compound & symmetry & method & result \\
\hline
AlBN₂ & P6̄2m, hexagonal & LDA & formation energy per atom -1.21 eV/atom \\
Pd3NiGe2Si2 & Pm & AM05 & D(E) averaged from about 0.2 eV below to about 0.2 eV above EF 0.304 states/eV per atom \\